InN$_3$Sc$_4$ in No. 194 was studied in r²SCAN, where its highest zone-centre vibrational wavenumber excluding the longitudinal-optical (LO) shift equals 587 1/cm.